Within hybrid DFT (HSE06), a nearest-neighbor Al_Hf–Al_Hf pair in o-HfO₂ [#29] (charge -1, spin 1/2, about C1 symmetry, nucleus: Al with 6 O at 1.86 to 2.03 Å, part of the defect, 1.86 Å from the atom with the most spin) (remark: this charge is never the stable one; the electron may be partly the host's own; the isotropic part lacks core polarization) is found to have a principal ²⁷Al hyperfine value (smallest in size) of -28.5 MHz, a principal ²⁷Al hyperfine value (middle in size) of -32.4 MHz and a principal ²⁷Al hyperfine value (largest in size) of -32.5 MHz.
Within hybrid DFT (HSE06), S on N's site next to a vacancy of N in wurtzite AlN [P63mc] (charge +1, spin 1/2, about C1 symmetry, nucleus: Al with 2 N at 1.87 to 1.88 Å and 1 S at 2.27 Å, with the most spin) (remark: the isotropic part lacks core polarization) is found to have a principal ²⁷Al hyperfine value (smallest in size) of 262 MHz, a principal ²⁷Al hyperfine value (middle in size) of 266 MHz and a principal ²⁷Al hyperfine value (largest in size) of 331 MHz.
A nearest-neighbor Hf_Al–Va_O pair in α-Al₂O₃ (charge -1, spin 1, about C1 symmetry, nucleus: Al with 5 O at 1.88 to 2.02 Å, 3.02 Å from the atom with the most spin) was studied in hybrid DFT (HSE06) (remark: the ground state is unsure; the isotropic part lacks core polarization), where its principal ²⁷Al hyperfine value (smallest in size) equals 62.0 MHz, its principal ²⁷Al hyperfine value (middle in size) equals 64.0 MHz and its principal ²⁷Al hyperfine value (largest in size) equals 74.9 MHz.
A nearest-neighbor Al_Sn–Nb_Sn pair in rutile SnO₂ [#136] (charge +1, spin 1/2, about Cs symmetry, nucleus: Al with 6 O at 1.90 to 2.17 Å, part of the defect, 2.03 Å from the atom with the most spin) was studied in hybrid DFT (HSE06) (remark: the isotropic part lacks core polarization), where its principal ²⁷Al hyperfine value (smallest in size) equals -15.0 MHz, its principal ²⁷Al hyperfine value (middle in size) equals -17.9 MHz and its principal ²⁷Al hyperfine value (largest in size) equals -18.1 MHz.